Simulation summary

r2SCAN+rVV10 gives the neutral point defect V(Sc) (site 3 of 3) in YSc3In2N6 [C2, monoclinic] (36 atoms/cell) a net spin magnetization integrated over the cell of 3 Bohr magnetons and a maximum atom-resolved spin moment of 0.314 Bohr magnetons.
HSE06 hybrid DFT gives Li2MgZrSe2S2 [P2/m, monoclinic] a hole conductivity effective mass (directional harmonic mean) of 0.507 m_0.